tetragonal Se2Te3Zn5 (space group No. 119) ([001] axis strained uniaxially by +1.5%) was studied in DFT-PBE, where its strain averaged over the two transverse directions equals -0.504 %.
rhombohedral MgO2Zn (space group No. 166) ([0001] axis strained uniaxially by -1%) was studied in DFT-PBEsol, where its strain averaged over the two transverse directions equals 0.245 %.